DFT results

[DFT (r2SCAN)] Cs₂AlHF₄ [P4/mmm]: energy spacing of the two uppermost valence bands = 1.93 eV
[r2SCAN+rVV10] Ba2GeBr6 [P21/c]: energy spacing of the two uppermost valence bands = 0.22 eV
[r2SCAN+rVV10] CsHgAsS₃ [P2₁/c]: energy spacing of the two uppermost valence bands = 0.00 eV
[DFT (r2SCAN)] Cs₂LiIrH₆ [P-3m1]: energy spacing of the two uppermost valence bands = 0.00 eV
[DFT (r2SCAN)] CaAg₂F₈ [C2/c]: energy spacing of the two uppermost valence bands = 0.00 eV
[r2SCAN+rVV10] BaSr2CaTe4 [P2/m]: energy spacing of the two uppermost valence bands = 0.00 eV
[DFT (r2SCAN)] PbCdF₆ [P-31c]: energy spacing of the two uppermost valence bands = 0.00 eV
[DFT (r2SCAN)] La(SeH)2Cl [P21/m]: energy spacing of the two uppermost valence bands = 0.39 eV
[DFT (r2SCAN)] Na₂BaThF₈ [C2]: energy spacing of the two uppermost valence bands = 0.00 eV
[r2SCAN+rVV10] KLaSiS₄ [P2₁]: energy spacing of the two uppermost valence bands = 0.15 eV
[DFT (r2SCAN)] Ba₂Sb₂O₅ [P2₁/c]: energy spacing of the two uppermost valence bands = 0.00 eV
[DFT (r2SCAN)] Na₂Sc(CO₃)(PO₄) [P2₁/m]: energy spacing of the two uppermost valence bands = 0.00 eV
[DFT (r2SCAN)] BaMg₂H₆ [P4/mmm]: energy spacing of the two uppermost valence bands = 0.59 eV
[DFT (r2SCAN)] NaPa(AsO4)2 [I-4m2]: energy spacing of the two uppermost valence bands = 0.03 eV
[DFT (r2SCAN)] Mg₂(BO₃)F [Pnma]: energy spacing of the two uppermost valence bands = 0.00 eV
[DFT (r2SCAN)] Li₃Ca₂NbO₆ [C2/m]: energy spacing of the two uppermost valence bands = 0.02 eV
[DFT (r2SCAN)] Cs₂Hg(CO₃)₂ [C2/m]: energy spacing of the two uppermost valence bands = 0.61 eV
[DFT (r2SCAN)] CaSc₂TiO₆ [R3]: energy spacing of the two uppermost valence bands = 0.09 eV
[r2SCAN+rVV10] K2AuAsS4 [P21/m]: energy spacing of the two uppermost valence bands = 0.32 eV
[r2SCAN+rVV10] Rb2Cu2ThSe4 [C2/m]: energy spacing of the two uppermost valence bands = 0.26 eV
[DFT (r2SCAN)] LiH₂As₃O₉ [P2₁/c]: energy spacing of the two uppermost valence bands = 0.00 eV
[r2SCAN+rVV10] C₁₉H₁₃ClO₂ [P2₁]: energy spacing of the two uppermost valence bands = 0.00 eV
[DFT (r2SCAN)] Na₃Tm₂BiS₆ [C2/m]: energy spacing of the two uppermost valence bands = 0.29 eV
[DFT (r2SCAN)] Bi12TiO20 [I23]: energy spacing of the two uppermost valence bands = 0.00 eV
[DFT (r2SCAN)] SrYAgS₃ [C2/m]: energy spacing of the two uppermost valence bands = 0.56 eV
[r2SCAN+rVV10] C₈H₁₄N₄O₆P₂ [P-1]: energy spacing of the two uppermost valence bands = 0.18 eV
[DFT (r2SCAN)] Sr₄CdF₁₀ [I4/m]: energy spacing of the two uppermost valence bands = 0.00 eV
[DFT (r2SCAN)] CaMg₂SbN [P4/mmm]: energy spacing of the two uppermost valence bands = 0.00 eV
[r2SCAN+rVV10] C₁₂H₈BrClN₂O₄ [P-1]: energy spacing of the two uppermost valence bands = 0.06 eV
[DFT (r2SCAN)] KErP₂S₇ [P2₁/c]: energy spacing of the two uppermost valence bands = 0.00 eV
[r2SCAN+rVV10] Cs₂CeSnSe₄ [P2/m]: energy spacing of the two uppermost valence bands = 1.05 eV
[r2SCAN+rVV10] PbBrCl [R-3m]: energy spacing of the two uppermost valence bands = 0.26 eV